Computed values

crystal	case	functional	remark	result
amorphous In-Ga-Zn oxide (In:Ga:Zn = 1:4:1)	metal atom (of those within 4 Å) whose 1s level changes most at an O vacancy (charge +2)	LAK ΔSCF on r²SCAN geometries	not checked against measurements; a learned potential made the glass; without the cell's charged background, about 0.2 eV higher per unit of positive charge; most sites include a lasting rearrangement of the glass	lowest shift in Zn 2p core-electron binding energy (ΔCEBE) among 8 zinc sites, measured from the zinc mean in the defect-free film -0.18 eV; Zn 2p core-level binding energy shift relative to the Zn average in the defect-free film (maximum over 8 sites where the atom is Zn) 1.04 eV
amorphous indium-zinc oxide (1:3 In:Zn)	Zn atom (neighbours O at 1.95, 1.95, 2.01 and 2.04 Å; nearest metal Zn at 2.78 Å; 2.17 Å from the defect) at interstitial H (charge +1; as a hydroxyl; nearest metals Zn at 2.2 Å, Zn at 2.3 Å, Zn at 2.5 Å, Zn at 2.7 Å and Zn at 2.7 Å)	LAK ΔSCF on r²SCAN geometries	not checked against measurements; a learned potential made the glass; without the cell's charged background, about 0.2 eV higher per unit of positive charge	Zn 2p chemical shift in binding energy, referenced to the average of all Zn sites in the defect-free film -0.10 eV
amorphous indium-zinc oxide (1:5 In:Zn)	Zn atom (neighbours O at 1.90, 1.97, 2.01 and 2.15 Å; nearest metal Zn at 2.70 Å; 2.72 Å from the defect) at an O vacancy (charge +2; the missing O was bonded to 4 Zn; nearest metals Zn at 1.7 Å, Zn at 2.4 Å, Zn at 2.7 Å, Zn at 2.9 Å and In at 3.1 Å)	r²SCAN ΔSCF	not checked against measurements; a learned potential made the glass; includes a lasting rearrangement of the glass; without the cell's charged background, about 0.2 eV higher per unit of positive charge	Zn 2p chemical shift in binding energy, referenced to the average of all Zn sites in the defect-free film 0.69 eV
amorphous gallium-zinc oxide (1:1 Ga:Zn)	nearest metal to an H on metal at an O vacancy holding one H (charge +1)	HSE06 ΔSCF on r²SCAN geometries	not checked against measurements; a learned potential made the glass; without the cell's charged background, about 0.2 eV higher per unit of positive charge; some sites include a lasting rearrangement of the glass	average Zn 2p chemical shift at 10 zinc sites from the mean zinc binding energy in the defect-free film 0.32 eV; lowest shift in Zn 2p core-electron binding energy (ΔCEBE) among 10 zinc sites, measured from the zinc mean in the defect-free film 0.00 eV; Zn 2p core-level binding energy shift relative to the Zn average in the defect-free film (maximum over 10 sites where the atom is Zn) 0.68 eV